| Crystal | Space group | Method | abs. cross section per particle volume (small sphere in water, 400–700 nm) [μm²/μm³] | abs. cross section per particle volume (small sphere in water, 700–1350 nm) [μm²/μm³] |
|---|---|---|---|---|
| Ti2Co2Pd | P4/mbm | r2SCAN | 9.6 | 4.0 |